When vacant O site near the boundary between non-crystalline HfO2 and non-crystalline InGaZnO4 (mixed Ga/In coordination (1 Ga, 3 In), 4.1 Å inside a-InGaZnO4 from interface 2) is calculated with DFT-HSE06 (remark: one site in one model; shallow levels aren't counted; the defect moves or rebonds away from this site; a nearby site is lower; a lower state of another sort isn't counted; a lower structure may be missing), the charge state stable throughout the band gap of amorphous InGaZnO4 is 2 e.
When defect complex of an oxygen vacancy and an added hydrogen atom near the a-Al2O3/a-InGaZnO4 heterointerface (1.6 Å deep in a-InGaZnO4, measured from interface 2) is calculated with DFT-r2SCAN (remark: one site in one model; shallow levels aren't counted; the passivant doesn't stay bonded at the defect; includes a wider rearrangement of the stack; its depth differs with its charge), the charge state stable throughout the band gap of amorphous InGaZnO4 is 3 e.
When the oxygen vacancy with added hydrogen and fluorine near the interface between amorphous SiO2 and amorphous InGaZnO4 (model 2) (5.7 Å deep in a-SiO2, measured from interface 1) is calculated with DFT-HSE06 (remark: one site in one model; shallow levels aren't counted), the charge state stable throughout the band gap of amorphous InGaZnO4 is 0.00 e.